With DFT-r2SCAN, we obtain for a W_B center in c-AsB a distance from the W atom to its nearest neighbour, B (charge +1) of 2.10 Å, a displacement of the W atom from the lattice site (charge +1) of 2.03 Å, a distance from the W atom to its nearest neighbour, B (charge 0) of 2.11 Å, a displacement of the W atom from the lattice site (charge 0) of 2.02 Å, a distance from the W atom to its nearest neighbour, B (charge -1) of 2.10 Å and a displacement of the W atom from the lattice site (charge -1) of 2.01 Å.